First-principles data

Zr2ZnN (Cmcm, no. 63) by r²SCAN, from the Fermi surface -> average unscreened plasma frequency 3.14 eV
Hf2Sn (Pnma, no. 62) by r²SCAN, from the Fermi surface -> average unscreened plasma frequency 2.20 eV
ZrRh2Au (Fm-3m, no. 225) by r²SCAN, from the Fermi surface -> average unscreened plasma frequency 4.20 eV
Mn2Pd4AlSn (R-3m, no. 166) by r²SCAN, from the Fermi surface -> average unscreened plasma frequency 5.80 eV